Simulation summary

the reaction TaF* → Ta* + F* on Si-terminated TaSi2(10-12) precovered with 15.7 Si per nm², 1.53 nm² cell
functional: rev-vdW-DF2
remark: the layer has a lower arrangement that the search missed; the surface itself rearranges; the layer rearranges into a lower form than its reference; the layer is metastable
Ta-F distance in the transition state (breaking bond): 2.52 Å
magnitude of the transition state's imaginary frequency (rigid slab): 103 cm-1
net Bader charge on the adsorbate in the transition state: -0.01 e
zero-point correction to the forward barrier: -0.02 eV